Simulation summary

1. cubic indium fluoride (InF3) (No. 221): DFT-PBE calculated min. direct gap 4.185 eV; vs lab value: InF3 (R-3c): band gap 8.2 eV